{"compound": "ZrLaP2", "space_group": "R-3m, No. 166", "method": "LDA (VWN)", "near-Fermi-level density of states (DOS, window half-width ≈ 0.2 eV) [states/eV per atom]": 0.425, "Fermi-surface average of vF [10⁵ m/s]": 5.634}
{"compound": "La2NAs", "space_group": "P4/mmm, No. 123", "method": "r2SCAN-L", "near-Fermi-level density of states (DOS, window half-width ≈ 0.2 eV) [states/eV per atom]": 0.145}